{"formula": "tetragonal Sc₅RhAg₄", "sg": "P4/mmm, No. 123", "xc": "optB88-vdW", "calculated band gap [eV]": 0.00}
{"formula": "monoclinic CsO₃", "sg": "P2₁/c, No. 14", "xc": "PBEsol", "calculated band gap [eV]": 0.00}
{"formula": "cubic MgTiIrAl", "sg": "F-43m, No. 216", "case": "(110)-oriented surface, film 17.5 angstroms in thickness", "xc": "v2-sregTM", "calculated band gap [eV]": 0.00}
{"formula": "PbHgZnS3", "sg": "C2", "xc": "HSE06@PBE", "calculated band gap [eV]": 1.20}